At the r2SCAN+rVV10 level, the (0001) surface of SrMo2N3 in P-6m2 (another cut) shows a surface energy of 3.60 J/m2. According to r2SCAN+rVV10, the (001) face of Hf3HgTe2 in P4/mmm has a surface energy of 0.24 J/m2. According to PBE, the (11-20) face of NiAs-type SnIr has a surface energy of 1.38 J/m2. According to r2SCAN, the (100) face of IrLaSi3 in I4mm has a surface energy of 1.30 J/m2. According to PBE, the (001) face of Ni2RbSe2 in I4/mmm (another cut) has a surface energy of 0.48 J/m2. According to PBE, the (100) face of Ta4N5 in I4/m has a surface energy of 1.69 J/m2. According to r2SCAN, the (01-12) surface of Hf2PON in P3m1 has a surface energy of 1.34 J/m2. According to r2SCAN+rVV10, the (311) face of PtMgLiSb in F-43m (remark: perhaps lowered by a distortion) has a surface energy of 0.69 J/m2. According to r2SCAN, the (110) face of PtNb4SiSb2 in I4/mcm has a surface energy of 1.03 J/m2. According to r2SCAN+rVV10, the (100) face of Ni4MgCe in F-43m (another cut, no spin) has a surface energy of 2.17 J/m2. At the PBE level, the (110) face of antiperovskite SnCa3O in Pm-3m (another cut) shows a surface energy of 1.22 J/m2. At the r2SCAN+rVV10 level, the (100) face of Pb2BaO5 in C2/c shows a surface energy of 0.62 J/m2.